First-principles data

diamond cubic Si [Fd-3m, No. 227], carbon-sulfur pair (C_Si–S_Si), charge +1, spin 1/2, about C3v symmetry, nucleus: Si with 4 Si at 2.35 to 2.36 Å, 5.53 Å from the atom with the most spin, mean of 3 alike / DD-PBE0 on HSE06 geometries (remark: sensitive to the k-mesh; rough, as it's sensitive to the k-mesh; the isotropic part lacks core polarization) / isotropic ²⁹Si hyperfine coupling a: -7.21 MHz / axial ²⁹Si hyperfine coupling b (A∥ = a + 2b): -1.85 MHz